DFT results

6-layer stack of BN in Ab Bc Ca Bc Ab Bc stacking, sites labeled bottom to top, uppercase for anions and lowercase for cations
functional: rev-vdW-DF2
remark: not checked against measurements; this method probably binds layers somewhat too strongly
Eb per interface: 21.42 meV/Å²

a 6-layer stack of MoS2 in AbA BcB AbA CaC BcB CaC stacking, sites lettered from the bottom, anions in capitals
functional: DFT-LDA
remark: not checked against measurements; the LDA lacks long-range dispersion
Eb per interface: 12.56 meV/Å²

bilayer of GaSe-type In2SSe (S-In-In-Se from the bottom) on InSe sliding from AbbA BaaB to AbbA CbbC stacking, atomic planes listed from the bottom, A/B/C for anions, layers strained to share one in-plane unit cell
functional: rev-vdW-DF2
remark: not checked against measurements; sensitive to the choice of valence shells
interlayer binding energy (in AbbA CbbC stacking): 15.98 meV/Å²
barrier to slide out of AbbA CbbC stacking: 24.30 meV per unit cell
sliding barrier per area (out of AbbA CbbC stacking): 1.759 meV/Å²
sliding energy barrier per cell from AbbA BaaB stacking: 16.54 meV per unit cell
peak interlayer shear stress (out of AbbA CbbC stacking): 385 MPa

1L-PtSe2 on polar 1L-CuBiP2S6, √3×√3/1×1 supercell, twist angle 30°, polar layer strained to match, its polarization pointing toward PtSe2, which is on its Cu side
functional: rev-vdW-DF2
remark: not checked against measurements; sensitive to the choice of valence shells
interlayer adhesion energy: 18.88 meV/Å²
vdW gap d_vdW (atomic plane to atomic plane): 2.870 Å

antiparallel (AP) bilayer with MgBr2 above ZrSe2 in the sliding transition from initial AbC AcB to final AbC BaC stacking, atomic planes listed from the bottom, A/B/C for anions, layers strained to share one in-plane unit cell
functional: rev-vdW-DF2
remark: not checked against measurements; sensitive to the choice of valence shells
interlayer binding energy per area in AbC AcB stacking: 15.36 meV/Å²
interlayer sliding energy barrier Eb from AbC AcB stacking order: 17.08 meV per unit cell
areal sliding energy barrier out of AbC AcB stacking: 1.371 meV/Å²
interlayer sliding energy barrier Eb from AbC BaC stacking order: 7.47 meV per unit cell
peak sliding shear stress from the AbC AcB stacking configuration: 285 MPa

GaS (3 layers, AbbA BccB AbbA stacking from the bottom up), sites labeled bottom to top, uppercase for anions and lowercase for cations
functional: rev-vdW-DF2
remark: not checked against measurements; this method probably binds layers somewhat too strongly
Eb per interface: 15.86 meV/Å²

monolayer WS2 on a polar monolayer of CuInP2S6, 2×2 on 1×1 cells, the polar layer strained to fit, the polar layer's dipole towards WS2, which lies on its side with the Cu
functional: optB86b-vdW
remark: not checked against measurements; this method probably binds layers somewhat too strongly
interlayer adhesion energy: 20.83 meV/Å²

5-layer stack of InSe in AbbA BccB AbbA CaaC AbbA stacking, sites labeled bottom to top, uppercase for anions and lowercase for cations
functional: DFT-LDA
remark: not checked against measurements; the LDA lacks long-range dispersion
Eb per interface: 10.19 meV/Å²

GaS(1L)/Ga2S3(1L) stack (polar Ga2S3, α-In2Se3 prototype), 1×1/1×1 stacking, polar layer strained to match, polarization pointing toward GaS on its tetrahedral side
functional: optB86b-vdW
remark: not checked against measurements; this method probably binds layers somewhat too strongly
interlayer adhesion energy: 19.37 meV/Å²

a bilayer of SnSSe (S-Sn-Se from the bottom) on ZrSe2 sliding from AbC AcB to AbC BaC stacking, sites lettered from the bottom, anions in capitals, strained to a common lattice
functional: rev-vdW-DF2
remark: not checked against measurements; rough, as the gap is nearly or fully closed; sensitive to the choice of valence shells
interlayer binding energy per area in AbC AcB stacking: 18.47 meV/Å²
interlayer sliding energy barrier Eb from AbC AcB stacking order: 22.03 meV per unit cell
areal sliding energy barrier out of AbC AcB stacking: 1.796 meV/Å²
interlayer sliding energy barrier Eb from AbC BaC stacking order: 10.76 meV per unit cell
peak sliding shear stress from the AbC AcB stacking configuration: 389 MPa

antiparallel bilayer CdBr2 sliding from AbC AcB to AbC BaC stacking, sites labeled bottom to top, uppercase for anions and lowercase for cations
functional: optB86b-vdW
remark: not checked against measurements; sensitive to the choice of valence shells
interlayer adhesion energy: 15.68 meV/Å²
activation energy for interlayer sliding: 14.13 meV per unit cell
sliding barrier per area ΔE/A: 1.037 meV/Å²
maximum interlayer shear stress: 227 MPa

an antiparallel bilayer of SnS2 sliding from AbC AcB to AbC BaC stacking, at +4% biaxial strain, sites lettered from the bottom, anions in capitals
functional: rev-vdW-DF2
remark: not checked against measurements; this method probably binds layers somewhat too strongly
interlayer adhesion energy: 17.15 meV/Å²
activation energy for interlayer sliding: 26.13 meV per unit cell
sliding barrier per area ΔE/A: 2.064 meV/Å²

WS2 5-layer stack, stacking order AbA CaC AbA BaB AbA (bottom to top), sites labeled bottom to top, uppercase for anions and lowercase for cations
functional: optB86b-vdW
remark: not checked against measurements; this method probably binds layers somewhat too strongly
Eb per interface: 25.25 meV/Å²

monolayer boron phosphide on a polar monolayer of CuInP2Se6, 2×2 on 1×1 cells, the polar layer strained to fit, the polar layer's dipole towards boron phosphide, which lies on its side with the Cu
functional: r2SCAN+rVV10
remark: not checked against measurements
interlayer adhesion energy: 15.55 meV/Å²
vdW gap d_vdW (atomic plane to atomic plane): 3.650 Å
change in electrostatic potential from the vacuum below to the vacuum above: 0.457 V
electron transfer from the polar layer to boron phosphide: -3.80 ×10¹² cm⁻²

4-layer WSe2 vdW stack with AbA/BcB/CaC/AcA interlayer registry, sites labeled bottom to top, uppercase for anions and lowercase for cations
functional: optB86b-vdW
remark: not checked against measurements; sensitive to the choice of valence shells
Eb per interface: 25.00 meV/Å²

parallel bilayer of CdI2-type CaCl2 sliding from AbC AbC to AbC BcA stacking, sites labeled bottom to top, uppercase for anions and lowercase for cations
functional: optB86b-vdW
remark: not checked against measurements; this method probably binds layers somewhat too strongly
interlayer binding energy (in AbC BcA stacking): 13.81 meV/Å²
barrier to interlayer sliding from the AbC BcA stacking order: 22.79 meV per unit cell
sliding barrier per area (out of AbC BcA stacking): 1.592 meV/Å²
barrier to interlayer sliding from the AbC AbC stacking order: 11.22 meV per unit cell